DFT results

compound & system & functional & remark & result \\
\hline
clean Cu(100) & ordered monolayer of the thiol C11H24OS (R-SH → RS* + ½ H2, R = 11-hydroxyundecyl) & optB88-vdW on rev-vdW-DF2 geometries & not checked against measurements; without the metal adatoms that real thiolates bind; a small difference, which magnifies errors & reaction energy ΔE_r per molecule inserted into the monolayer (from 3.94 to 4.51 molecules/nm², negative if downhill) -2.4 eV; reaction energy ΔE_r per molecule inserted into the monolayer (from 4.51 to 5.26 molecules/nm², negative if downhill) -2.9 eV \\
methylated amorphous SiO2 with 2.8 Si-CH3/nm² and 1.4 OH/nm² (model of SiOCH) & inhibitor layer of bis(dimethylamino)dimethylsilane (bound by SiMe2(NMe2)2 + H* → SiC4H12N* + C2H7N), 1.45 nm² surface unit cell & r²SCAN+rVV10 & this method missed its lab check on layers' densities and losses; another form might fill its gaps; one patch of a glass that a learned potential made; the slab may have a lower form & mean reaction energy of the molecules added between 0 and 0.7 per nm² -1.12 eV; mean reaction energy of the molecules added between 0.7 and 1.4 per nm² 0.23 eV \\